Simulation summary

Si-N bond scission by aqueous HCl in Si(NH2)2F-NHSiH3 (a model cluster for Si3N4), associative mechanism, 3 additional explicit waters, preformed etchant complex at 1 mol/L
functional: ωB97M-V/C-PCM//B3LYP-D4
remark: this method missed its lab check; probably overstates the barrier, as another protonated group would leave first; another of the molecules may react from a side branch more easily; ωB97M-V's Si-N barriers are far below those from measured etch rates
Gibbs energy barrier at 25 °C (largest rise from the reactants or any minimum reached first): 75.2 kJ/mol
log10 of the Eyring rate per bond in s⁻¹ (25 °C, 1 mol/L of preassociated etchant): -0.4

Ti-O bond-breaking step in wet etching of TiO2 (modeled by the Ti(OH)3-OTi(OH)3 cluster) by liquid water, no further explicit waters, etchant at 1 mol/L, hydrolysis
functional: LC-ωPBE-D3(BJ)/SMD//B3LYP-D4
remark: this method missed its lab check; the metal has fewer neighbors than in many solids, so may react far more easily than its film; the metal may hold too few waters; ωB97M-V's barriers on metals are below measured ones; forms with a further bridge, which can be much lower, were left out
Gibbs energy barrier at 25 °C (largest rise from the reactants or any minimum reached first): 48.7 kJ/mol
log10 of the Eyring rate per bond in s⁻¹ (25 °C, in pure water): 4.3

HF attack on a Ge(SiH3)(OH)2-SiH3 cluster representing SiGe with Ge–Si bond rupture in aqueous medium, no extra explicit H2O, [etchant] = 1 M, direct route, no adduct
functional: DLPNO-CCSD(T)/CBS//B3LYP-D4 plus ωB97M-V/SMD solvation
remark: this method missed its lab check; ωB97M-V's barriers for Ge and SiGe are far above those from measured etch rates
Gibbs energy barrier at 25 °C (largest rise from the reactants or any minimum reached first): 191.4 kJ/mol
log10 of the Eyring rate per bond in s⁻¹ (25 °C, 1 mol/L of etchant): -20.7

HCl attack on a GaCl2(H2O)-NHGa(OH)2(H2O) cluster representing GaN with Ga–N bond rupture in aqueous medium, pathway with the new ligand coordinating to the metal first, 3 additional explicit waters, preformed etchant complex at 1 mol/L
functional: ωB97M-V/C-PCM//B3LYP-D4
remark: this method missed its lab check; the metal has fewer neighbors than in many solids, so may react far more easily than its film; the metal may hold too few waters; ωB97M-V's barriers on metals are below measured ones; forms with a further bridge, which can be much lower, were left out
Gibbs energy barrier at 25 °C (largest rise from the reactants or any minimum reached first): 61.0 kJ/mol
log10 of the Eyring rate per bond in s⁻¹ (25 °C, 1 mol/L of preassociated etchant): 2.1

oxidation of the Si–Si bond in the silicon cluster model SiH2(OH)-SiF3 by HO2⁻ in aqueous solution, 3 more waters included explicitly, 1 mol dm⁻³ etchant, oxidation proceeds stepwise
functional: DLPNO-CCSD(T)/CBS//B3LYP-D4 plus ωB97M-V/SMD solvation
remark: this method missed its lab check; counts from a minimum that may not be reached
Gibbs energy barrier at 25 °C (largest rise from the reactants or any minimum reached first, even off the path): 67.4 kJ/mol
log10 of the Eyring rate per bond in s⁻¹ (25 °C, 1 mol/L of etchant): 1.0

reaction of SiH3-SiH3 with H2O in water breaking the Si-Si bond (Si cluster model), pure water, 2 explicit water molecules added, direct reaction, no adduct formed
functional: LC-ωPBE-D3(BJ)/SMD//B3LYP-D4
remark: this method missed its lab check
Gibbs energy barrier at 25 °C (largest rise from the reactants or any minimum reached first): 160.6 kJ/mol
log10 of the Eyring rate per bond in s⁻¹ (25 °C, in pure water): -15.3

aqueous cleavage of the Si-N bond of Si(NH2)F2-N(SiH3)2 (a cluster model of silicon nitride) by the HO2⁻ anion with its O-O bond intact, 3 added explicit waters, c(etchant) = 1 mol/L, along the associative path
functional: LC-ωPBE-D3(BJ)/SMD//B3LYP-D4
remark: this method missed its lab check; probably overstates the barrier, as another protonated group would leave first; ωB97M-V's Si-N barriers are far below those from measured etch rates
Gibbs energy barrier at 25 °C (largest rise from the reactants or any minimum reached first): 49.8 kJ/mol
log10 of the Eyring rate per bond in s⁻¹ (25 °C, 1 mol/L of etchant): 4.1

hydrolytic cleavage of the silicon–oxygen bond of the low-k organosilicate model compound Si(CH3)2(OH)-OH by H3O⁺ in aqueous acid, 3 added explicit waters, c(etchant) = 1 mol/L, along the associative path
functional: r²SCAN-D4/SMD//B3LYP-D4
remark: this method missed its lab check; probably too high, as the hydronium must stay beside the bond
Gibbs energy barrier at 25 °C (largest rise from the reactants or any minimum reached first): 75.0 kJ/mol
log10 of the Eyring rate per bond in s⁻¹ (25 °C, 1 mol/L of etchant): -0.3

the aqueous cleavage of the Ge-H bond of Ge(SiH3)3-H (a cluster model of SiGe) by acid hydrolysis with H3O⁺, 3 further explicit waters, etchant at 1 mol/L, direct path with no adduct
functional: ωB97M-V/SMD//B3LYP-D4
remark: this method missed its lab check; ωB97M-V's barriers for Ge and SiGe are far above those from measured etch rates
Gibbs energy barrier at 25 °C (largest rise from the reactants or any minimum reached first): 151.1 kJ/mol
log10 of the Eyring rate per bond in s⁻¹ (25 °C, 1 mol/L of etchant): -13.7
log10 of the second-order Eyring rate constant per bond in L mol⁻¹ s⁻¹ (25 °C, dilute limit): -13.7

wet-chemical oxidation of the Si-Ge bond in SiGe (SiH(GeH3)2-GeH3 cluster) by F⁻-containing aqueous H2O2, stepwise oxidation mechanism, with 3 additional explicit waters, etchant as a preformed complex at 1 M
functional: PBE0-D3(BJ)/SMD//B3LYP-D4
remark: this method missed its lab check; ωB97M-V's barriers for Ge and SiGe are far above those from measured etch rates
Gibbs energy barrier at 25 °C (largest rise from the reactants or any minimum reached first): 98.4 kJ/mol
log10 of the Eyring rate per bond in s⁻¹ (25 °C, 1 mol/L of preassociated etchant): -4.4

the aqueous cleavage of the Si-Ge bond of Si(GeH3)(OH)2-GeH3 (a cluster model of SiGe) by F⁻, 4 further explicit waters, etchant at 1 mol/L, associative path
functional: LC-ωPBE-D3(BJ)/SMD//B3LYP-D4
remark: this method missed its lab check; ωB97M-V's barriers for Ge and SiGe are far above those from measured etch rates
Gibbs energy barrier at 25 °C (largest rise from the reactants or any minimum reached first): 47.9 kJ/mol
log10 of the Eyring rate per bond in s⁻¹ (25 °C, 1 mol/L of etchant): 4.4

HCl attack on an In(OH)F(H2O)-OIn(OH)2(H2O) cluster representing In2O3 with In–O bond rupture in aqueous medium, pathway with the new ligand coordinating to the metal first, 3 additional explicit waters, preformed etchant complex at 1 mol/L
functional: r²SCAN-D4/SMD//B3LYP-D4
remark: this method missed its lab check; the metal has fewer neighbors than in many solids, so may react far more easily than its film; the metal may hold too few waters; ωB97M-V's barriers on metals are below measured ones; forms with a further bridge, which can be much lower, were left out
Gibbs energy barrier at 25 °C (largest rise from the reactants or any minimum reached first): 34.9 kJ/mol
log10 of the Eyring rate per bond in s⁻¹ (25 °C, 1 mol/L of preassociated etchant): 6.7

oxidation of the Si–Si bond in the silicon cluster model SiF3-SiH(SiH3)2 by HO2⁻ in aqueous solution, 3 further explicit waters, etchant at 1 mol/L, a second alternative to the lowest path found, multistep oxidation
functional: r²SCAN-D4/SMD//B3LYP-D4
remark: this method missed its lab check; rough, as a constrained structure stands in for a saddle
Gibbs energy barrier at 25 °C (largest rise from the reactants or any minimum reached first): 45.0 kJ/mol

aqueous cleavage of the Si-Si bond of SiF3-SiH2BH3⁻ (a cluster model of boron-doped silicon) by F⁻, 3 additional explicit H₂O, etchant at 1 mol L⁻¹, alternative pathway (associative) rather than the lowest found
functional: LC-ωPBE-D3(BJ)/SMD//B3LYP-D4
remark: this method missed its lab check; rough, as a constrained structure stands in for a saddle; continuum solvation is poor at so high a charge
Gibbs energy barrier at 25 °C (largest rise from the reactants or any minimum reached first): 144.2 kJ/mol

HCl attack on a TiF3-OTi(OH)3 cluster representing TiO2 with Ti–O bond rupture in aqueous medium, pathway with the new ligand coordinating to the metal first, 3 additional explicit waters, preformed etchant complex at 1 mol/L
functional: ωB97M-V/C-PCM//B3LYP-D4
remark: this method missed its lab check; the metal has fewer neighbors than in many solids, so may react far more easily than its film; the metal may hold too few waters; ωB97M-V's barriers on metals are below measured ones; forms with a further bridge, which can be much lower, were left out
Gibbs energy barrier at 25 °C (largest rise from the reactants or any minimum reached first): 64.8 kJ/mol
log10 of the Eyring rate per bond in s⁻¹ (25 °C, 1 mol/L of preassociated etchant): 1.4

peroxyacetic acid/HF oxidation of the Ge-Ge bond in GeH(GeH3)(OH)-GeH3, a cluster model of germanium, in water, stepwise oxidation mechanism, with 3 additional explicit waters, etchant as a preformed complex at 1 M
functional: r²SCAN-D4/SMD//B3LYP-D4
remark: this method missed its lab check; B3LYP-D4 and ωB97M-V disagree, so the saddle may be misplaced; ωB97M-V's barriers for Ge and SiGe are far above those from measured etch rates
Gibbs energy barrier at 25 °C (largest rise from the reactants or any minimum reached first): 59.0 kJ/mol
log10 of the Eyring rate per bond in s⁻¹ (25 °C, 1 mol/L of preassociated etchant): 2.5